Within r2SCAN+rVV10, hexagonal Cu3Ga in P6_3/mmc, hexagonal is found to have a K_0 of 156 GPa. Within r2SCAN, triclinic Ti7Ta8SnC16 in P-1, triclinic is found to have a formation enthalpy of -0.69 eV per atom. Rh3CuAl2 in P4/mmm was studied in RPBE (remark: +0.05 eV and −0.23 eV on other faces), where its ΔE_ads(OH) at the RPBE level equals -0.35 eV. Within r2SCAN+rVV10, tetragonal KInTe2 in I4/mcm, tetragonal is found to have a density of 4.98 g/cm³ and a cohesive energy of 3.01 eV per atom. SnGe2O6 in Ibam was studied in HSE06, where its calculated minimum direct band gap equals 4.67 eV. Within r2SCAN, orthorhombic Ca2Rh3As3 in Immm, orthorhombic is found to have a formation enthalpy of -0.91 eV per atom. monoclinic Bi2In3GaSe9 in P2_1/m, monoclinic (no spin) was studied in r2SCAN+rVV10, where its modulus of elasticity in shear equals 16.2 GPa and its modulus of elasticity equals 41 GPa. Within a hydrogen-like model (on r2SCAN+rVV10's band mass), Al in an interstitial position in TlI-type SnS (remark: a hydrogen-like estimate) is found to have a donor energy level below the bottom of the conduction band of 0.00 eV.